DFT results

Within DFT-r2SCAN, ordered Mg0.8Zn0.2 [#87] is found to have a mean Bader basin volume V_Bader of Mg of 15.3 Å³ and a mean Bader basin volume V_Bader of Zn of 41.1 Å³.